DFT results

TaAl [P-6m2] was studied in PBEsol, where its bulk modulus B0 equals 164 GPa.
Within Stillinger-Weber (force field), Hg2Cd4TeSSe4 [Cm] is found to have a bulk modulus B0 of 52 GPa.
SrAsH [R3m] was studied in PET-OMat-S (machine-learned potential), where its bulk modulus B0 equals 33 GPa.
Within PBEsol, Ba3La2Y2O9 [R3] is found to have a bulk modulus B0 of 101 GPa.
Within PET-OMat-S+D3(BJ) (machine-learned potential), BeMgSn₂P₄ [I-42m] is found to have a bulk modulus B0 of 69 GPa.
TiOsIrIn [F-43m] was studied in PBEsol, where its bulk modulus B0 equals 241 GPa.
AgRuGa [Pmmm] was studied in SevenNet-l3i5 (machine-learned potential), where its bulk modulus B0 equals 122 GPa.
Y₂ZrNiCu₂Al₃ [Amm2] was studied in SevenNet-l3i5 (machine-learned potential), where its bulk modulus B0 equals 89 GPa.